Simulation summary

Crystal & System & Functional & Remark & Result \\
\hline
reaction AlH(CH3)2* → Al(CH3)2* + H* on Al-terminated RuAl(100) precovered with 1.9 chd per nm² & 1.61 nm² cell, chd: 1,3-cyclohexadiene & harmonic transition-state theory on RPBE//rev-vdW-DF2 & the program warned about an electronic state & log₁₀ of the forward rate constant k$_{f}$ (s⁻¹) at 200 °C 4.6; log₁₀ of the forward rate constant k$_{f}$ (s⁻¹) at 300 °C 6.2; log₁₀ of the forward rate constant k$_{f}$ (s⁻¹) at 400 °C 7.4; lg(k$_{rev}$/s⁻¹) at 300 °C, site-normalised, unit coverages 12.8; decadic logarithm of the reactive sticking coefficient at 300 °C in the absence of blocking by the layer -4.2 \\
loss of one F atom from adsorbed Al(CH$_{3}$)F$_{2}$ to the surface, forming Al(CH$_{3}$)F* and F*, on Al-terminated Ni$_{2}$Al$_{3}$(10$\bar{1}$1) & - & harmonic transition-state theory on rev-vdW-DF2 & this method missed its lab check on barriers & log₁₀ of the forward rate constant k$_{f}$ (s⁻¹) at 200 °C 7.7; log₁₀ of the forward rate constant k$_{f}$ (s⁻¹) at 300 °C 8.7; log₁₀ of the forward rate constant k$_{f}$ (s⁻¹) at 400 °C 9.4; lg(k$_{rev}$/s⁻¹) at 300 °C, site-normalised, unit coverages 11.8; reactive sticking coefficient at 300 °C (log10) 0.0 \\
reaction Ir(EtCp)* + H* → Ir* + EtCpH* on Ir(100) & EtCpH: 1-ethylcyclopentadiene & harmonic transition-state theory on optB88-vdW//rev-vdW-DF2 & the same calculation in rev-vdW-DF2 missed its lab check on barriers; only an estimate, as no saddle converged & log10(k$_{f}$/s⁻¹) at 200 °C, per site at unit coverages -16.7; log10(k$_{f}$/s⁻¹) at 300 °C, per site at unit coverages -11.4; log10(k$_{f}$/s⁻¹) at 400 °C, per site at unit coverages -7.6; lg(k$_{rev}$/s⁻¹) at 300 °C, site-normalised, unit coverages -3.8 \\
H$_{2}$O(a) → OH(a) + H(a) on the Mo(321) surface with a preadsorbed fluorine density of 10.8 atoms/nm² & surface cell area 1.11 nm² & harmonic transition-state theory on rev-vdW-DF2 & this method missed its lab check on clean surfaces' barriers; the barrier may be too high, as the path starts above the reactants' lowest state; the layer rearranges into a higher form than its reference, and a lower one may exist & log₁₀ of the forward rate constant k$_{f}$ (s⁻¹) at 200 °C 5.9; log₁₀ of the forward rate constant k$_{f}$ (s⁻¹) at 300 °C 6.9; log₁₀ of the forward rate constant k$_{f}$ (s⁻¹) at 400 °C 7.7; lg(k$_{rev}$/s⁻¹) at 300 °C, site-normalised, unit coverages 0.3; decadic logarithm of the reactive sticking coefficient at 300 °C in the absence of blocking by the layer -4.9 \\
surface reaction HI(a) → H(a) + I(a) over Al-terminated Al$_{3}$Ti(110) precovered by I at 6.4 per nm² & surface cell area 1.4 nm² & harmonic transition-state theory on optB88-vdW//rev-vdW-DF2 & the same calculation in rev-vdW-DF2 missed its lab check on clean surfaces' barriers; the layer has a lower arrangement that the search missed; may be too fast, as any rise to the separated fragments isn't counted & log₁₀ of the forward rate constant k$_{f}$ (s⁻¹) at 200 °C 4.8; log₁₀ of the forward rate constant k$_{f}$ (s⁻¹) at 300 °C 6.1; log₁₀ of the forward rate constant k$_{f}$ (s⁻¹) at 400 °C 7.0; decadic logarithm of the reactive sticking coefficient at 300 °C in the absence of blocking by the layer -5.9 \\
H abstraction from H$_{2}$O* forming OH* and H* on Ru(0001) functionalized with 2.5 acac per nm² & 1.59 nm² cell, acac: acetylacetonate & harmonic transition-state theory on rev-vdW-DF2 & this method missed its lab check on clean surfaces' barriers & log₁₀ of the forward rate constant k$_{f}$ (s⁻¹) at 200 °C 2.0; log₁₀ of the forward rate constant k$_{f}$ (s⁻¹) at 300 °C 4.0; log₁₀ of the forward rate constant k$_{f}$ (s⁻¹) at 400 °C 5.4; lg(k$_{rev}$/s⁻¹) at 300 °C, site-normalised, unit coverages 2.9 \\
reaction cyclo[C(CH3)CH2CH2CHCH]* → MeCpH* + H* on Si-terminated HfSi(210) (axes b < c < a) & MeCpH: 1-methylcyclopentadiene & harmonic transition-state theory on RPBE//rev-vdW-DF2 & - & log₁₀ of the forward rate constant k$_{f}$ (s⁻¹) at 200 °C 7.1; log₁₀ of the forward rate constant k$_{f}$ (s⁻¹) at 300 °C 8.2; log₁₀ of the forward rate constant k$_{f}$ (s⁻¹) at 400 °C 9.0; lg(k$_{rev}$/s⁻¹) at 300 °C, site-normalised, unit coverages 9.7 \\
on-surface decomposition of Al(N(CH$_{3}$)$_{2}$)2Cl* to Al(N(CH$_{3}$)$_{2}$)2* and Cl* on Al/Cu-terminated η2-CuAl(001) (b < c < a convention) & - & harmonic transition-state theory on r2SCAN+rVV10//rev-vdW-DF2 & the same calculation in rev-vdW-DF2 missed its lab check on barriers & log₁₀ of the forward rate constant k$_{f}$ (s⁻¹) at 200 °C 3.1; log₁₀ of the forward rate constant k$_{f}$ (s⁻¹) at 300 °C 4.8; log₁₀ of the forward rate constant k$_{f}$ (s⁻¹) at 400 °C 6.1; lg(k$_{rev}$/s⁻¹) at 300 °C, site-normalised, unit coverages 5.3; reactive sticking coefficient at 300 °C (log10) 0.0 \\
reaction TiCp2* + H* → Ti(Cp)* + CpH* on Si/Ti-terminated Ti5Si3(0001) & - & harmonic transition-state theory on RPBE//rev-vdW-DF2 & the program warned about an electronic state; the saddle is only one stage's, and another may be higher; a much lower path may exist; DFT didn't follow the whole path & log10(k$_{f}$/s⁻¹) at 200 °C, per site at unit coverages -7.9; log10(k$_{f}$/s⁻¹) at 300 °C, per site at unit coverages -4.2; log10(k$_{f}$/s⁻¹) at 400 °C, per site at unit coverages -1.7; lg(k$_{rev}$/s⁻¹) at 300 °C, site-normalised, unit coverages 1.6 \\
reaction TiCl4* + H* → TiCl3* + HCl* on Al-terminated γ-TiAl(110) precovered with 8.8 H per nm² & surface cell area 1.37 nm² & harmonic transition-state theory on r2SCAN+rVV10//rev-vdW-DF2 & the same calculation in rev-vdW-DF2 missed its lab check on clean surfaces' barriers; the energy of spin polarization is rev-vdW-DF2's; the barrier may be too high, as the path starts above the reactants' lowest state; the layer rearranges into a higher form than its reference, and a lower one may exist; only an estimate, as no saddle converged; the slab's lower magnetic state isn't used; may be too fast, as any rise to the separated fragments isn't counted & log10(k$_{f}$/s⁻¹) at 200 °C, per site at unit coverages -15.1; log10(k$_{f}$/s⁻¹) at 300 °C, per site at unit coverages -10.0; log10(k$_{f}$/s⁻¹) at 400 °C, per site at unit coverages -6.4 \\
the reaction SiHCl3* → SiHCl2* + Cl* on Si-terminated tetragonal MoSi2(112) precovered with 4.0 PF3 per nm² & 1.24 nm² cell & harmonic transition-state theory on optB88-vdW//rev-vdW-DF2 & the same calculation in rev-vdW-DF2 missed its lab check on clean surfaces' barriers; an adsorbed state may be short-lived; the layer has a lower arrangement that the search missed; the search may have missed a lower arrangement of the layer; only an estimate, as no saddle converged & log₁₀ of the forward rate constant k$_{f}$ (s⁻¹) at 200 °C 4.6; log₁₀ of the forward rate constant k$_{f}$ (s⁻¹) at 300 °C 5.8; log₁₀ of the forward rate constant k$_{f}$ (s⁻¹) at 400 °C 6.6 \\
Si$_{2}$H$_{6}$* → SiH$_{3}$SiH$_{2}$* + H* step on Ni-terminated δ-Ni$_{2}$Si(100), indexed with b < a < c, at an Si precoverage of 13.4 nm⁻² & surface cell area 1.05 nm² & harmonic transition-state theory on RPBE//rev-vdW-DF2 & the surface itself rearranges; the reactant is unbound in this method, so this means little & log₁₀ of the forward rate constant k$_{f}$ (s⁻¹) at 200 °C 5.8; log₁₀ of the forward rate constant k$_{f}$ (s⁻¹) at 300 °C 6.9; log₁₀ of the forward rate constant k$_{f}$ (s⁻¹) at 400 °C 7.6 \\
surface reaction Ti(CH$_{3}$)Cl$_{3}$(ad) → Ti(CH$_{3}$)Cl$_{2}$(ad) + Cl(ad) on the Si termination of C54-TiSi$_{2}$(111) in the presence of 17.6 preadsorbed Ti atoms per nm² & surface cell area 1.36 nm² & harmonic transition-state theory on RPBE//rev-vdW-DF2 & the program warned about an electronic state; it may split as it lands; may be too fast, as any rise to the separated fragments isn't counted & log₁₀ of the forward rate constant k$_{f}$ (s⁻¹) at 200 °C 12.3; log₁₀ of the forward rate constant k$_{f}$ (s⁻¹) at 300 °C 12.4; log₁₀ of the forward rate constant k$_{f}$ (s⁻¹) at 400 °C 12.5 \\
reaction SiH$_{4}$* + Cl* → SiH$_{3}$* + HCl* on Si-terminated NiSi$_{2}$(111) precovered with 9.5 Cl per nm² & surface cell area 1.15 nm² & harmonic transition-state theory on RPBE//rev-vdW-DF2 & the surface itself rearranges; the barrier may be too high, as the path starts above the reactants' lowest state; the layer rearranges into a higher form than its reference, and a lower one may exist & log10(k$_{f}$/s⁻¹) at 200 °C, per site at unit coverages -29.0; log10(k$_{f}$/s⁻¹) at 300 °C, per site at unit coverages -22.2; log10(k$_{f}$/s⁻¹) at 400 °C, per site at unit coverages -17.4 \\
the reaction AlBrI2* → AlI2* + Br* on Al-terminated D023-ZrAl3(110) & - & harmonic transition-state theory on rev-vdW-DF2 & this method missed its lab check on barriers & log₁₀ of the forward rate constant k$_{f}$ (s⁻¹) at 200 °C 12.2; log₁₀ of the forward rate constant k$_{f}$ (s⁻¹) at 300 °C 12.3; log₁₀ of the forward rate constant k$_{f}$ (s⁻¹) at 400 °C 12.3; lg(k$_{rev}$/s⁻¹) at 300 °C, site-normalised, unit coverages 10.9; reactive sticking coefficient at 300 °C (log10) 0.0 \\
reaction Rh(MeCp)(chd)* + O* → Rh(MeCp)* + cyclo[CH(O)CH2CH2CHCHCH]* on Rh(111) & chd: 1,3-cyclohexadiene & harmonic transition-state theory on optB88-vdW//rev-vdW-DF2 & the same calculation in rev-vdW-DF2 missed its lab check on barriers; only an estimate, as no saddle converged; further bonds break past the saddle & log10(k$_{f}$/s⁻¹) at 200 °C, per site at unit coverages -6.6; log10(k$_{f}$/s⁻¹) at 300 °C, per site at unit coverages -3.4; log10(k$_{f}$/s⁻¹) at 400 °C, per site at unit coverages -1.2; lg(k$_{rev}$/s⁻¹) at 300 °C, site-normalised, unit coverages -17.1 \\